Q: What does SevenNet-l3i5 (machine-learned potential) give for GeSiS4 (I-4) (-1% isotropic strain within the (001) plane)?
A: The strain energy per atom is 0.284 meV/atom and the mean biaxial stress (tension positive) is -0.190 GPa.

Q: What does PBE give for Au2AgN (P4/mmm) (+1% (001) biaxial strain, out-of-plane dimension fixed)?
A: The mean biaxial stress (tension positive) is 2.437 GPa.

In experiments on unstrained Al2O3 (α, R-3c), the band gap is 8.8 eV (direct).
Q: What does HSEsol give for Al2O3 (C2/m) (in the unit cell of Ga2O3)?
A: The calculated direct gap E_g,dir is 5.235 eV.

Q: What does PBE give for B2 AlIr (Pm-3m)?
A: The mean atomic volume is 13.7 Å^3/atom.